Computed values

BaTiO3 [P4mm], tetragonal perovskite structure, in shear on (010) along [100], other stresses relaxed by r2SCAN meta-GGA (remark: in r2SCAN the structure is unstable, or nearly so, even before it's strained) -> shortest Ba–O bond length at peak stress among bonds present in the unstrained crystal 2.57 Å, d_max(Ba–O) at peak stress over pairs that are neighbors at zero strain 3.17 Å, shortest Ti–O bond length at peak stress among bonds present in the unstrained crystal 1.77 Å, d_max(Ti–O) at peak stress over pairs that are neighbors at zero strain 2.14 Å